The O<sub>i</sub> defect in Zn<sub>15</sub>Ir in No. 187 was studied in r2SCAN, where its binding energy of one added O atom equals 1.68 eV, its volume that one added O atom takes up equals 13.1 Å³ and its change of the cell's net moment with one O atom added equals 0.00 μB.

Within r2SCAN, the O<sub>i</sub> defect in Ga<sub>3</sub>ZnCa<sub>2</sub> in No. 8 is found to have a binding energy of one added O atom of 3.33 eV, a volume that one added O atom takes up of 9.7 Å³ and a change of the cell's net moment with one O atom added of 0.00 μB.

Within r2SCAN, the O<sub>i</sub> defect in GaHf<sub>5</sub>Sb<sub>3</sub> in No. 193 is found to have a binding energy of one added O atom of 2.67 eV, a volume that one added O atom takes up of 16.3 Å³ and a change of the cell's net moment with one O atom added of 0.00 μB.

Within r2SCAN, interstitial O in ScZrN in P-6m2 is found to have a binding energy of one added O atom of 5.86 eV, a volume that one added O atom takes up of -2.1 Å³ and a change of the cell's net moment with one O atom added of 0.00 μB.